Si4CSn3 (R3m), at 3 GPa; DFT-r2SCAN; lattice parameter along the a axis 3.953 angstrom; cell length c 39.30 angstrom; crystal density 4.501 g cm⁻³; mean nearest-neighbor separation 2.347 angstrom; shortest bond length from Sn to its first coordination sphere 2.190 angstrom; d<sub>max</sub> from Sn to its first coordination shell 2.560 angstrom
NbMo<sub>6</sub> (R-3m, No. 166), +1.2% (0001) biaxial strain; DFT-r2SCAN; lattice parameter along the a axis 4.541 angstrom; cell length c 19.01 angstrom; crystal density 9.812 g cm⁻³; mean nearest-neighbor separation 2.692 angstrom; shortest bond length from Nb to its first coordination sphere 2.739 angstrom; d<sub>max</sub> from Nb to its first coordination shell 2.781 angstrom